Computed values

[r2SCAN meta-GGA] PtVS2 [P6_3/mmc]: reflectance dip wavelength = 390 nm, reflectance at the dip = 41 %
[HSE06 hybrid DFT] BiAuO2 [P6_3/mmc]: calculated bandgap = 1.44 eV
[r2SCAN meta-GGA] Ba2PdSn3 [Fmmm]: Ba 5p orbital occupancy per atom = 6.0, Ba 5p-band center vs. EF (occupied states) = -13.73 eV, Pd 4d orbital occupancy per atom = 9.5, Pd 4d-band center vs. EF (occupied states) = -2.57 eV, Sn 5s orbital occupancy per atom = 1.5, Sn 5s-band center vs. EF (occupied states) = -7.18 eV
[r2SCAN meta-GGA] Ta5Ru3 [Cmmm]: interband ε2 at 0.5 eV = 60, interband ε2 at 0.75 eV = 45, interband ε2 at 1 eV = 40, interband ε2 at 1.25 eV = 36, interband ε2 at 1.5 eV = 42, interband ε2 at 2 eV = 39